## Na2MnSnSe4 (space group I-4)
GGA-PBEsol results
net moment: 0.00 μB per atom

## trigonal Ta2Sn3S6Se4 (space group P3m1), at 0.5 GPa
rev-vdW-DF2 results
density of states within about 0.4 eV of the Fermi level: 0.285 states/eV per atom